tetragonal Pd5GaBi (P4/mmm, tetragonal)
functional: DFT (r2SCAN)
magnetic moment per atom: 0.00 Bohr magnetons per atom

rhombohedral Co5Al4Ge (R-3m, rhombohedral)
functional: DFT (r2SCAN)
largest site-resolved magnetic moment: 0.74 μ_B
magnetisation μ0M: 0.00 T
magnitude of the spin polarisation of the Fermi-level density of states: 0.00 %
energy advantage of parallel spin alignment over the best alternative arrangement: -19 meV per magnetic atom

orthorhombic MgSnAsP (I2_12_12_1, orthorhombic), temperature: 300, mass of: Sn, mass: 28.0
functional: Boltzmann equation in r²SCAN, with Sn's mass set to 28
average lattice thermal conductivity at 300 K (BTE, r2SCAN) with the atomic mass of one element changed: 18.19 W/(m K)
largest eigenvalue of κ_lat (r2SCAN, phonon BTE, T = 300 K, one element's mass altered): 19.42 W/(m K)
κ_lat along the lowest-conductivity axis (T = 300 K, BTE, r²SCAN, mass of one atomic species changed): 16.90 W/(m K)
ratio of κph along the most conductive direction to that along the least conductive at 300 K with one element assigned a different mass (Boltzmann transport, r²SCAN meta-GGA): 1.15
r2SCAN BTE isotope-pure κph at T = 300 K, averaged over directions, with one element assigned a different mass: 18.44 W/(m K)
average frequency-normalised phonon broadening at 300 K from Boltzmann transport in r2SCAN with a modified mass for one element: 0.65 %

BaSn3S4 (P21/c)
functional: r²SCAN+rVV10
ρ: 4.83 g/cc
E_compound − E_competing phases: 62 meV per atom
cohesive energy (E_coh): 4.09 eV per atom

orthorhombic Ti4AlC2 (Cmcm, orthorhombic)
functional: DFT (PBEsol)
volume per atom: 12.9 Å^3/atom

monoclinic AlMoO3 (P2_1/m, monoclinic)
functional: Boltzmann equation in the hybrid HSE06
wave-like tunneling fraction of κL at 300 K from the Boltzmann transport equation with HSE06: 1.09 %
mode-averaged phonon linewidth normalized by frequency at 300 K with the HSE06 hybrid functional: 0.9 %

cubic Ag3Ge5P6 (I-43m, cubic)
functional: hybrid DFT (HSE06)
phonon thermal conductivity along a at 300 K from the BTE with HSE06 force constants: 0.73 W/(m K)
κph,b (300 K, HSE06 BTE): 0.73 W/(m K)
lattice thermal cond. κ_latt ∥ c (T = 300 K, HSE06, Boltzmann eq.): 0.73 W/(m K)
phonon mean free path at 50% cumulative lattice thermal conductivity at 300 K (BTE, HSE06): 4.7 nm
HSE06-BTE ratio of four-phonon to total scattering for heat-conducting modes at T = 300 K: 19.3 %
maximum directional lattice thermal conductivity κ_lat at T = 300 K (BTE with HSE06 force constants): 0.73 W/(m K)
experiment: thermal conductivity = 1.2 W/(m K) (300 K, lattice part, approximate value)

trigonal Y2ScN3 (P-3m1, trigonal), wavelength: 355, thickness: 2000, diameter: 80, bias: 5, gap: HSE06, bands: semilocal, permittivity: 33
functional: HSE06, with r²SCAN's spin-orbit correction
remark: with an input set by hand
computed photodiode Eg: 0.97 eV

orthorhombic CuNiGeO4 (Imma, orthorhombic)
functional: r²SCAN+U
computed smallest direct gap: 0.60 eV

BaCr2O4 (Pmmn), (010) surface
functional: DFT (r2SCAN)
E_surf: 0.97 J/m^2

hexagonal WS2 (P6_3/mmc, hexagonal)
functional: a thermal average over PBEsol's bands (fitted to HSE06's)
hole transport effective mass m*σ from HSE06 bands: 0.547 m0

CaRhBi (Pnma), (201) surface
functional: r²SCAN+rVV10
E_surf: 1.01 J/m^2